Calculated properties

When TaV₄C₅(310) surface (space group I4/m) is calculated with r2SCAN meta-GGA, the work function Φ is 4.08 eV.
We ran DFT-LDA on Mo₃C₂(131) surface (space group C2/m) and found that its work function Φ is 4.62 eV.
When the (10-11) surface of ScS (space group P63/mmc) is calculated with r2SCAN meta-GGA, the work function Φ is 3.55 eV.
When PdV₂S₆(201̄) surface (space group C2/m) is calculated with r2SCAN+rVV10, the work function Φ is 5.80 eV.
When LiMoN₂(101̄1) surface (space group P6₃/mmc) is calculated with r2SCAN meta-GGA, the work function Φ is 5.15 eV.
We ran r2SCAN meta-GGA on the (110) surface of HfZrO (space group P21/c) and found that its work function Φ is 3.16 eV.
When InPb₂Bi(112̄0) surface (space group P6̄m2) is calculated with r2SCAN+rVV10, the work function Φ is 3.95 eV.
When full-Heusler MnCo₂As(331) surface is calculated with r2SCAN meta-GGA, the work function Φ is 4.46 eV.
When Rb₃Cu₅Se₅(100) surface (space group C222₁) is calculated with DFT (PBEsol), the work function Φ is 3.66 eV.
When ZrNb₆(123̄2) surface (space group R3̄) is calculated with r2SCAN meta-GGA, the work function Φ is 3.64 eV.
We ran DFT (PBEsol) on BaAg₈(100) surface (space group Cmcm) and found that its work function Φ is 4.00 eV.
When Li₃GaGe₂(100) surface (space group Cmcm) is calculated with r2SCAN+rVV10, the work function Φ is 3.29 eV.
When Pd₃CuZn₅(112̄2) surface (space group P3̄1m) is calculated with r2SCAN meta-GGA, the work function Φ is 4.70 eV.
When TiZn₂In(221) surface (space group P4/mmm) is calculated with r2SCAN meta-GGA, the work function Φ is 4.27 eV.
When the (110) surface of Rh4Si3As (space group Cmc21) is calculated with r2SCAN meta-GGA, the work function Φ is 4.91 eV.
When NdNiGe₃(131) surface (space group Cmmm) (spin polarisation off) is calculated with r2SCAN meta-GGA, the work function Φ is 3.91 eV.
We ran r2SCAN meta-GGA on Ti₃CN(101̄) surface (space group C2/m) and found that its work function Φ is 3.65 eV.
When CaAuSn(110) surface (space group F4̄3m) is calculated with r2SCAN meta-GGA, the work function Φ is 3.45 eV.
When Ag₃Au₂(105) surface (space group I4/mmm) is calculated with r2SCAN+rVV10, the work function Φ is 4.75 eV.
We ran r2SCAN meta-GGA on Zr₆Ti₂Re(310) surface (space group C2/m) and found that its work function Φ is 4.09 eV.
We ran r2SCAN+rVV10 on the (121) surface of CuPd3O4 (space group Pmna) and found that its work function Φ is 5.34 eV.
When BaCuGe(101̄2) surface (space group P6₃/mmc) is calculated with DFT (PBEsol), the work function Φ is 3.12 eV.
When SrLaC₄(112̄) surface (space group C2/m) is calculated with r2SCAN meta-GGA, the work function Φ is 2.31 eV.
When ScZrRu₂(211) surface (space group Fm3̄m) is calculated with r2SCAN meta-GGA, the work function Φ is 3.56 eV.
When Zr₅Mo(311̄) surface (space group C2/m) is calculated with r2SCAN meta-GGA, the work function Φ is 3.12 eV.
When Ba₃Bi₂O(130) surface (space group Cmcm) is calculated with r2SCAN+rVV10, the work function Φ is 3.42 eV.
We ran r2SCAN meta-GGA on Nb₂Ni(100) surface (space group I4/mcm) (spin polarisation off) and found that its work function Φ is 3.58 eV.
We ran r2SCAN meta-GGA on K₂IrVO₆(100) surface (space group Fm3̄m) and found that its work function Φ is 3.49 eV.
When ThNi₂Si₂(100) surface (space group P4/nmm) (spin polarisation off) is calculated with r2SCAN meta-GGA, the work function Φ is 3.93 eV.
We ran r2SCAN meta-GGA on the (211) surface of Nb6PtAl (space group Pm-3) and found that its work function Φ is 3.99 eV.
When the (100) surface of Pd5Au2O8 (space group Immm) is calculated with r2SCAN meta-GGA, the work function Φ is 5.63 eV.
We ran r2SCAN meta-GGA on PtAlO₂(011̄2) surface (space group R3̄m) and found that its work function Φ is 4.76 eV.